Simulation summary

We ran r2SCAN+rVV10 on monoclinic Ca4PBr5 (C2/m) and found that its electron effective mass along [010] is 0.35 m0, its electron effective mass along c is 0.44 m0 and its effective electron mass along a* is 3.9 m0.
We ran r2SCAN on CaTa2N4 (Cmcm) and found that its electron effective mass along a is 0.36 m0, its electron effective mass along c is 0.90 m0 and its electron effective mass along [010] is 1.0 m0.
We ran r2SCAN on monoclinic Tb(SO4)(OH) (P2_1/c) and found that its conduction-band effective mass at 17° from the a axis is 2.6 m0, its me* (17° from c*) is 3.5 m0 and its electron effective mass along [010] is 4.9 m0.
When rhombohedral K4HgP2 (R-3m) is calculated with r2SCAN+rVV10, the conduction-band effective mass parallel to the ab plane is 0.37 m0 and the electron effective mass along c is 0.25 m0.
When orthorhombic YNbO2(SeO3)2 (Cmce) is calculated with r2SCAN, the electron effective mass along a is 0.88 m0.
When monoclinic Ba2GeO4 (P2_1/c) is calculated with r2SCAN, the effective electron mass at 8° to the [10−1] direction is 0.41 m0, the effective electron mass at 4° to the [101] direction is 0.48 m0 and the electron effective mass along [010] is 0.49 m0.
We ran r2SCAN on monoclinic Ca2Ti2SnO8 (C2/m) and found that its electron effective mass along [010] is 1.1 m0, its conduction-band effective mass at 4° from the a axis is 6.5 m0 and its me* (4° from c*) is 40 m0.
When Pb2ZrTiO6 (R3m) is calculated with r2SCAN, the conduction-band effective mass parallel to the ab plane is 1.8 m0 and the electron effective mass along c is 1.6 m0.